Crystal	Symmetry	Case	expt.	Method	Remark	Result
VTaO4	P21/c	(001) surface, 7.5 Å film	-	HSE06 hybrid DFT	-	total magnetic moment per atom 0.3 μB/atom
Mg₂SiO₄	Cmc2₁	Mg-site Sc (Sc_Mg) (4-fold site), 1 in 12	-	r²SCAN+D3(BJ)	doubtful: it includes the strain energy of another functional's geometry	energy of substitution 0.9 eV
Ti₄FeNi	P4/mmm	(101) surface, 11.3 Å film	-	HSE06 hybrid DFT	-	density of states within about 0.2 eV of the Fermi energy 0.643 states/eV per atom
ordered ZnS₀.₅Te₀.₅	P3m1	neutral vacant Te site (Va_Te) (site 3 of 4), 48-atom cell	undoped ZnS0.5Te0.5 (alloy): band gap = 2.36 eV	DFT (PBEsol)	-	theoretical width of the largest electronic gap close to E_F 0.233 eV; theoretical E_LUMO − E_HOMO 0.233 eV
LaCuGa₆	P4/mmm	-	-	AM05	-	density of states within about 0.4 eV of the Fermi energy 0.258 states/eV per atom
IrSn	P-3m1	Al substituting for Sn, 1 in 18	-	r2SCAN meta-GGA	-	a-axis lattice constant 3.964 angstrom; lattice parameter c 5.647 angstrom; average distance from the impurity site to the 6 nearest atoms 2.577 angstrom; relative change in mean atomic volume -1.029 %
YTi₂Rh₃	P4/mmm	-	-	DFT (PBEsol)	-	lowest optical phonon frequency at Γ (imaginary shown as negative) 72.38 cm-1
SnZnS₂	P6₃mc	freestanding sheet, 3 layers	-	DFT-LDA	doubtful	work function 3.6 eV
V5MnSi2	P-4m2	-	-	PET-OMat-S (machine-learned potential)	-	volume per atom 13 Å³ per atom
NbFeNiGa	I4̄m2	Fe-site Pt (Pt_Fe), 1 in 8	-	HSE06 hybrid DFT	-	density of states within about 0.4 eV of the Fermi energy 0.373 states/eV per atom
Fe3N2	Pnma	(001) surface, 11.0 Å film	-	DFT (PBEsol)	-	density of states within about 0.2 eV of the Fermi energy 0.734 states/eV per atom; DOS spin polarization near E_F -32.54 %; largest local magnetic moment (spin contribution) 2.024 Bohr magnetons
In₅Al₂As₄Sb₃	Cm	neutral vacant Sb site (Va_Sb) (next to 1 Al and 3 In), 28-atom cell, from the pure elements	-	MACE-MPA-0 (machine-learned potential)	-	formation enthalpy 1.9 eV
WC-type ZrTe	-	Te-site S (S_Te), 1 in 18	-	PET-MAD-S 1.6 (machine-learned potential)	-	energy of substitution -1.0 eV
CuIn	P6₃/mmc	neutral interstitial B (Bᵢ), 24-atom cell	-	r2SCAN meta-GGA	doubtful	density of states within about 0.4 eV of the Fermi energy 0.321 states/eV per atom
NbPtS₂Se₂	Pm	freestanding sheet, 2 layers	-	DFT (PBEsol)	doubtful	work function 5.1 eV
BaAg₂Bi₂	P4/nmm	-	-	optB88-vdW	-	density of states within about 0.2 eV of the Fermi energy 0.341 states/eV per atom